Crystal, Symmetry, Theory, Remark, Result, lab value
Ca5Sb4, Cmce, DFT-HSE06, -, calculated E_gap 0.29 eV, -
NaDyPt4, #216, DFT-PBE, 4f moments left out, magnetic moment per atom 0.00 μB per atom, -
argutite (germanium(IV) oxide), -, r2SCAN+rVV10, -, density 6.26 g/cm³; formation energy ΔE_cp relative to the most competing phases -525 meV per atom; cohesive energy (E_coh) 5.16 eV atom⁻¹, "density 6.239 g/cm³ (α, tetragonal, 293 K), cohesive energy 4.928 eV per atom (rutile)"
LuAl2B6, #51, DFT-PBE, -, magnetic moment per atom 0.00 μB per atom, -